Calculated properties

- BaOBr in C2/m, #12: rSCAN theoretical energy gap 3.02 eV